Calculated properties

GGA-PBE run on Mg2MnCrTe4 (space group I-42m) finished: density ρ = 4.23 g/cm3, decomposition energy (negative if stable) = 147 meV/atom, cohesive energy = 2.96 eV/atom, density of states at the Fermi level = 0.57 per eV per atom
vdW-DF3-opt2 run on ScHS2 (space group Cmc21, No. 36) finished: atomic volume = 19.3 Å³ per atom
DD-r²SCANH run on Sc2MgNa2S5 (space group R3m, No. 160) finished: theoretical bandgap energy = 2.74 eV
r²SCAN run on Pt3B (space group Imma, No. 74) finished: atomic volume = 13.7 Å³ per atom
r²SCAN run on Cd2Ca (space group P63/mmc, No. 194) finished: E_form = -0.37 eV/atom
GGA-PBEsol run on Ru3Pr3I (space group R-3m, No. 166) finished: atomic volume = 26.5 Å³ per atom
GGA-PBE run on MnS3 (space group Im-3) finished: theoretical bandgap energy = 0.00 eV
GGA-PBE run on Ta2VO3 (space group Imma) finished: atomic volume = 11.9 Å³ per atom
r²SCAN run on V2CuO4 (space group C2/m, No. 12) finished: atomic volume = 10.6 Å³ per atom
r²SCAN run on GaLiK2N2 (space group Ibam, No. 72) finished: E_form = -0.26 eV/atom
r²SCAN run on Mo2Ti2N3 (space group R-3m, No. 166) finished: incompressibility = 309 GPa
r²SCAN run on Cr2Mn2CuO8 (space group C2/m, No. 12) finished: density ρ = 5.24 g/cm3, decomposition energy (negative if stable) = 105 meV/atom, cohesive energy = 4.96 eV/atom
r²SCAN run on ZnNbTi (space group P63/mmc, No. 194) finished: E_form = -0.03 eV/atom
GGA-PBE run on CsAg2VS4 (space group I-42m) finished: density ρ = 4.26 g/cm3, decomposition energy (negative if stable) = 79 meV/atom, cohesive energy = 3.56 eV/atom
r²SCANh run on CsScTe2 (space group I-42d) finished: atomic volume = 45.9 Å³ per atom
r²SCAN+U run on Fe2NaO3 (space group P21/m, No. 11) finished: largest site-resolved magnetic moment = 3.91 μB, magnetization = 0.18 T, energy of the lowest non-ferromagnetic order relative to the ferromagnetic state = -55 meV per magnetic atom
r²SCAN+rVV10 run on PdCuBa2O4 (space group Amm2, No. 38) finished: theoretical bandgap energy = 0.69 eV
r²SCAN run on Zr2CaBaO6 (space group Pmc21, No. 26) finished: shear elastic modulus = 85.7 GPa, Young's modulus of elasticity = 217 GPa
r²SCAN run on CuAgK2F6 (space group P4/mmm, No. 123) finished: density ρ = 4.12 g/cm3, decomposition energy (negative if stable) = 14 meV/atom, cohesive energy = 3.60 eV/atom, density of states at the Fermi level = 0.11 per eV per atom
GGA-PBE run on Mn2NiHgO6 (space group R-3, No. 148) finished: density ρ = 7.13 g/cm3, decomposition energy (negative if stable) = 37 meV/atom, cohesive energy = 4.35 eV/atom
r²SCAN run on Ni3CoLi2Ge2 (space group P-4m2, No. 115) finished: atomic volume = 11.1 Å³ per atom
r²SCAN run on OsRuB2 (space group Imm2, No. 44) finished: incompressibility = 348 GPa
r²SCAN run on Bi4Au3Gd3 (space group I-43d, No. 220) finished: largest site-resolved magnetic moment = 7.09 μB, magnetization = 0.00 T, energy of the lowest non-ferromagnetic order relative to the ferromagnetic state = -10 meV per magnetic atom
r²SCAN run on Ir3Tc3TiB3 (space group P63mc, No. 186) finished: magnetization M = 0.00 μB per atom